Calculated properties

formula, case, functional, remark, Maxwellian EII rate coefficient at kT_e = 2 eV [m³/s], Maxwellian EII rate coefficient at kT_e = 3 eV [m³/s], Maxwellian EII rate coefficient at kT_e = 5 eV [m³/s], Maxwellian EII rate coefficient at kT_e = 10 eV [m³/s]
gaseous BH2F, name: fluoroborane, binary-encounter-Bethe (BEB) theory on G0W0 levels//ωB97X-D3(BJ), not checked against measurements, 2e-17, 2.6e-16, 2.5e-15, 1.8e-14
gaseous WClBr2, name: dibromochlorotungsten, binary-encounter-Bethe (BEB) theory on G0W0 levels//ωB97X-D3(BJ), not checked against measurements, 6.7e-16, 5e-15, 3e-14, 1.4e-13